crystal, space group, functional, ΔEf [eV atom⁻¹]
In3RhGa2, Immm, r2SCAN+rVV10, -0.17
SrPdZn4, "F-43m, no. 216", WC, -0.35
ordered Ta1.5Nb0.5Re, "P4/mmm, no. 123", vdW-DF-cx, -0.31
HfRu2P2, "I4/mmm, no. 139", DFT (r2SCAN), -0.85
CaBeSi2As4, "I-4, no. 82", PET-MAD-S 1.6 (machine-learned potential), -0.29
ScInTe2, "R-3m, no. 166", DFT (r2SCAN), -1.00
HgCd2Zn3Te6, P3m1, DFT (r2SCAN), -0.48
Ti2W, P-3m1, RPA@r2SCAN, 0.04